formula	case	method	remark	result
gas-phase reaction InCl2(OAc) → InCl2 + OAc	-	PBE0-D3(BJ)	not checked against measurements	bond dissociation energy at 298 K (as an enthalpy) 369.6 kJ/mol; molar reaction entropy Δ_rS_m at 298 K and 1 bar 188 J/(mol K)
AlN(0001) with every outermost Al singly capped (NH2:NH3 = 3:1)	etch step *Al + *NH2 + HCl(g) + H2O(g) → *Al-Cl + H2O(g) + NH3(g) (HCl turning NH2 into NH3, with H2O as the proton's relay), surface area of 1.00 nm² per cell	HSE06-D3(BJ)//r²SCAN+rVV10	not checked against measurements; the polar slab has an unscreened field	pre-reaction coadsorption energy of both molecules, negative when bound -0.86 eV; net reaction energy including product desorption, relative to the separated reactants -1.16 eV; ΔE from separated reactants to adsorbed products, prior to desorption -1.82 eV; combined desorption energy of the two gas-phase products 0.66 eV
amorphous Al2O3 on amorphous In3GaZn2O8	Ga atom (bonded to 3 O at 1.83 to 1.86 Å and 1 In at 2.71 Å; 1.8 Å from the defect's centre; 1.1 Å into the amorphous In3GaZn2O8 from the interface) at an O vacancy (charge 0; 0.1 Å into the amorphous In3GaZn2O8 from the interface) in a stack	HSE06 ΔSCF	atoms' shifts narrowly missed their lab check; one small model of the interface; not converged with the cell's size	Ga 2p core-level shift (CLS) referenced to the same atom in the defect-free cell -0.13 eV
low-density amorphous InGaZnO4 (5.24 g/cm³)	O atom (neighbours Ga at 1.77 Å (which has 4 O), Zn at 1.96 Å (4 O), Zn at 1.99 Å (4 O); 3.01 Å from the defect) at an O vacancy holding one H (charge -1; as H on metal; the missing O was bonded to 2 Ga and 1 Zn; nearest metals Ga at 1.8 Å, Zn at 2.0 Å, Ga at 2.8 Å, Zn at 3.1 Å and Zn at 3.6 Å)	LAK ΔSCF on r²SCAN geometries	not checked against measurements; a learned potential made the glass; it may ionize in a larger cell; metals trap two of the electrons, and in HSE06 such forms are almost never as stable as charge +1; without the cell's charged background, about 0.2 eV higher per unit of positive charge	O 1s core-level binding energy shift relative to the O average in the defect-free film -0.06 eV
oxidation of the Ge–Si bond in the SiGe cluster model Ge(SiH3)(OH)2-SiH3 by HO2⁻ in water	4 more waters included explicitly, 1 mol dm⁻³ etchant, oxidation proceeds stepwise	ωB97M-V/C-PCM//B3LYP-D4	this method missed its lab check; ωB97M-V's barriers for Ge and SiGe are far above those from measured etch rates	ΔG‡ at 25 °C (maximum rise in G from the reactants or any prior minimum) 9.8 kJ/mol; log₁₀(k_TST/s⁻¹) per bond (25 °C, [etchant] = 1 M) 11.1
shorted TiC/BaTiO3/TiC ferroelectric capacitor (tetragonal P4mm film, all layers (001)-oriented)	17 cation planes thick, ending in TiO2, rock-salt TiC strained to fit the film, abrupt single-domain model	PBEsol on r²SCAN+rVV10 geometries	the same calculation in HSE06 missed its lab check; the electrode is strained by up to 8.2%; carriers spilled into the film in r2SCAN+rVV10, so barriers and fields reflect a pinned band edge, not the interface	electron Schottky barrier height with polarization pointing away from the interface 0.55 eV; electron barrier Φe at the interface with positive bound polarization charge -0.17 eV; hole Schottky barrier height with polarization pointing away from the interface 1.26 eV; φBp at the interface where P points from the film into the electrode 1.98 eV
C2H6 adsorbed on a free monolayer of MoS2, with one top S in 16 missing	coverage 0.72 per nm², intact	HSE06-D3//r²SCAN+rVV10	not checked against measurements	adsorption energy, defined as E(adsorbate/surface) − E(surface) − E(free adsorbate) -0.34 eV
Si0.25Ge0.75(001)-(2×1):H, with the reaction site excluded from the H coverage	reaction Ge2H6(g) → GeH3* + GeH3* (dissociative adsorption) at the two atoms of one dimer (bare Si and bare Si), A = 2.51 nm² per surface cell	rev-vdW-DF2//r²SCAN+rVV10	r2SCAN+rVV10 missed its lab check on barriers; a lower path may exist; one random arrangement of the alloy	activation energy from the adsorbed state 0.63 eV; transition state energy with respect to the isolated reactants 0.13 eV; energetic span of the reaction path (largest rise from any state to a later one) 0.63 eV
Si vacancy near the interface of SiO2 on 4H-SiC(11-20)	in 4H-SiC, 6.8 Å from interface 2, site coordinated by 4 C	HISS	one site in one model; one charge is only metastable; the same calculation in HSE06 missed its lab check	defect level (-3/-4) above EV of 4H-SiC 3.72 eV
gaseous GeMe3Br	name: bromotrimethylgermane	PBE0-D3(BJ)//ωB97X-D3(BJ)	not checked against measurements; the ion is at best metastable; a dipole-bound anion wouldn't show in this basis	adiabatic electron affinity for forming the anion as weakly bound fragments -0.15 eV
m-HfO2	As incorporated on the O sublattice (AsO), oxygen site having 4 hafnium neighbours, mean distance 2.20 Å, excess of spin-up over spin-down worth 1 μB at charge +4 and 0 μB at charge +3	r2SCAN	it has rearranged away from the named sites; one charge is never the lowest (negative U); such barriers missed their lab check, and real ones can be far lower	classical barrier to electron trapping by the defect in charge state +4, from configuration-coordinate curves 2.46 eV
clean Ru(0001) surface	band of the antisymmetric C-H stretch of CH3 bonded to Si (2 modes per cell) at the reacting site before the step Cl* + SiMe3* → SiMe3Cl (earlier: SiMe3Cl dissociates at its bond to Cl), in-plane cell area of 1.0 nm²	PBEsol	not checked against measurements	IR intensity per cell from the dynamic dipole normal to the surface 1.9 km/mol